Computed values

NiP2Ta (space group Pnma)
functional: r2SCAN with spin–orbit coupling
remark: The undoped crystal's own electrons and holes change the coefficient by 10 μV/K or more up to 10²¹ per cm³ at 300 K, up to 10²¹ at 600 K and up to 10²¹ at 900 K, and the second set's often at heavier doping and lower temperature too. Those values hang on the overlap, and on giving electrons and holes the same relaxation time. r2SCAN can close a real gap
σ_a/τ (undoped, 300 K): 200 ×10¹⁸ per Ω m s
σ_a/τ (undoped, 600 K): 200 ×10¹⁸ per Ω m s
σ_a/τ (undoped, 900 K): 190 ×10¹⁸ per Ω m s
intrinsic σ/τ along b at 300 K: 170 ×10¹⁸ per Ω m s
intrinsic σ/τ along b at 600 K: 170 ×10¹⁸ per Ω m s
intrinsic σ/τ along b at 900 K: 170 ×10¹⁸ per Ω m s